DFT results

monoclinic TaNb2N3 (space group #8) ((001) biaxial strain, ε = -1.5%) was studied in PET-OMAD-S (machine-learned potential), where its volume equals 10.4 Å³ per atom.